Calculated properties

Compound, Symmetry, Case, observed, Method, Remark, Result
ZnSnSb2 (zinc tin antimonide), I-42d, -2% biaxial strain in the (110) plane, -, GGA-PBEsol, -, V/N 30.2 Å³ per atom
ordered Mo0.75W0.25Se3, Cm, -, -, r²SCAN+rVV10, -, ρ 5.412 g/cm3; average nearest-neighbor distance 2.321 Å; cell length a 12.77 Å; unit-cell parameter b 9.245 Å; unit cell dimension c 8.425 Å; lattice angle β of the conventional cell 118.9 degrees
Ga6Al2Se5S3, P3m1, +3% biaxial strain in the (0001) plane, -, HSE06+D3, -, V/N 25.0 Å³ per atom
Sn3Pb, I-42d, -, -, GGA-PBEsol, -, V/N 28.1 Å³ per atom
ScGaWO6, P-31c, -, -, DFT-LDA, -, calculated band gap 2.57 eV
Sn3SiS4Se4, P2/m, on the lattice of Sn3GeS4Se4, -, r²SCAN+rVV10, -, calculated band gap 0.93 eV
NiWSb2, P63/mmc, -, -, r2SCAN meta-GGA, -, bulk modulus K 138 GPa
FeCo5Ga6, Immm, -, -, GGA-PBEsol, -, formation energy from the elements -0.30 eV/atom
Nb2SSeTe2, P3m1, P3m1 order with 0% unlike pairs, -, rVV10, -, calculated band gap 0.00 eV
LaRhP, P6_3/mmc, -, -, PET-OMAD-S (machine-learned potential), -, softest optical mode frequency at q = 0 (negative if unstable) 50.31 cm-1
Au2Al2S3Te, C2, -, -, r2SCAN meta-GGA, -, directional harmonic mean hole mass ⟨1/m_h*⟩⁻¹ 0.538 m0
WGa12, Im-3, -, -, GGA-PBEsol, -, V/N 16.5 Å³ per atom
Mg5Ru4In, P4/mmm, -, -, PET-OMat-S (machine-learned potential), -, Voigt–Reuss–Hill shear modulus 34.70 GPa; VRH Young's modulus 89.57 GPa; c11 105.4 GPa; c12 81.25 GPa; c13 57.02 GPa; c33 72.38 GPa
Al3AsSeS2, Cm, -, -, r²SCAN+rVV10, -, V/N 20.7 Å³ per atom
Pd5AuIn4, P4/mmm, "+3% biaxial strain in the (100) plane, other dimensions held", -, GGA-PBEsol, -, mean density of states in a window of roughly ±0.2 eV centred on E_F 0.383 states/eV per atom; strain energy per atom 25.40 meV atom⁻¹; average of the two in-plane principal stresses (tension taken as positive) 7.556 GPa
ZrCrAs, Pnma, -, -, r2SCAN meta-GGA, -, net magnetization 0.00 μB/atom
Ag2Zn3Ga3, R32, -, -, HSE06 hybrid DFT, without LO-TO splitting, ω_max(Γ) 248 cm-1
MoO3 (molybdenum trioxide), P6/mmm, -, MoO3 (Pnma): band gap 2.9 eV (crystalline), PBEsol+SOC, -, calculated band gap 0.00 eV
MnCoLi2, P4/mmm, -, -, rVV10, -, atomic orbital magnetic moment (most magnetic element) 0.022 μB
NaHf2N3, P-3m1, -, -, GGA-PBEsol, doubtful, directional harmonic mean hole mass ⟨1/m_h*⟩⁻¹ 0.460 m0
Ni2CuSn4, R-3m, -, -, r2SCAN meta-GGA, -, cell length a 4.177 Å; unit cell dimension c 25.90 Å; ρ 8.347 g/cm3; average nearest-neighbor distance 2.574 Å
AuCu2AsSe4, P-42m, -, -, PET-OMAD-S (machine-learned potential), -, softest optical mode frequency at q = 0 (negative if unstable) 37.11 cm-1
CoNiSi2, Pmn2_1, -, -, r2SCAN meta-GGA, -, cell length a 3.075 Å; unit-cell parameter b 10.46 Å; unit cell dimension c 5.798 Å; ρ 6.189 g/cm3; average nearest-neighbor distance 2.259 Å; shortest Co–X distance (X in the first shell) 2.236 Å
Fe4CoPd2Ni, P4/mmm, -, -, AM05, -, mean density of states in a window of roughly ±0.2 eV centred on E_F 0.856 states/eV per atom; spin polarization near the Fermi level -53.14 %; max. atomic spin moment m_s 2.677 μB